compound  symmetry  system  method  remark  result
L12 Fe3Ga  -  substitutional Ag on the Ga site, 1 out of 8  r²SCAN+rVV10  -  density of states within about 0.4 eV of the Fermi level 0.532 states/eV per atom; spin polarisation near the Fermi level -51.85 %; net spin moment of the cell 59.49 μB; largest spin moment on one atom 2.669 μB
Ti4MoRu3  P4/mmm  neutral Mo vacancy, 32-atom host supercell  PBEsol  -  density of states within about 0.4 eV of the Fermi level 0.552 states/eV per atom
NiAu7  Fm-3m  substitutional In on the Au site (next to 10 Au and 2 Ni), 1 out of 28  r²SCAN+SOC  -  density of states within about 0.4 eV of the Fermi level 0.416 states/eV per atom
ZrSc3N4  Pm-3m  neutral Sc vacancy, 32-atom host supercell  rev-vdW-DF2  -  density of states within about 0.4 eV of the Fermi level 0.087 states/eV per atom
CrCuAl  P4/nmm  Zn substituting for Al, 1 in 8  HSE06  -  density of states within about 0.4 eV of the Fermi level 0.226 states/eV per atom
Sc2Pd2Ge3  P2_1/m  -  BEEF-vdW  -  density of states within about 0.4 eV of the Fermi level 0.476 states/eV per atom
SrRh2B2  Fddd  substitutional Ba on the Sr site, 1 out of 8  HSE06  -  density of states within about 0.4 eV of the Fermi level 0.143 states/eV per atom
MgHfPtZn  F-43m  neutral N in an interstitial position, 32-atom host supercell  SG4  -  density of states within about 0.4 eV of the Fermi level 0.357 states/eV per atom
Ca2Ni2Zn  Immm  neutral antisite Ca on the Zn sublattice, 40-atom host supercell  BLYP  -  density of states within about 0.4 eV of the Fermi level 0.518 states/eV per atom
CsTi5Se8  C2/m  substitutional As on the Se site (site 3 of 4), 1 out of 16  HSE06  -  density of states within about 0.4 eV of the Fermi level 0.312 states/eV per atom
Sc4Cu2ZnAl  R-3m  neutral antisite Zn on the Cu sublattice, 32-atom host supercell  PBEsol  -  density of states within about 0.4 eV of the Fermi level 0.864 states/eV per atom
Ba3YHf2O9  P-3m1  substitutional K on the Ba site (site 1 of 2), 11.1% K-doped  HSE06  doubtful: a missing or small moment may come from starting with too little spin, or none  density of states within about 0.4 eV of the Fermi level 0.536 states/eV per atom
SnGe4  Imma  substitutional Sb on the Sn site, 1 out of 6  r2SCAN  -  density of states within about 0.4 eV of the Fermi level 0.194 states/eV per atom
InGa3  P4mm  -  r2SCAN  doubtful: this method may have relaxed the cell to another structure than the given one  density of states within about 0.4 eV of the Fermi level 0.398 states/eV per atom
ZrNi5Si  P4/mmm  neutral antisite Ni on the Si sublattice, 28-atom host supercell  v2-sregTM  -  density of states within about 0.4 eV of the Fermi level 0.503 states/eV per atom
Hf4GaAsN2  P-6m2  -  LDA  -  density of states within about 0.4 eV of the Fermi level 0.298 states/eV per atom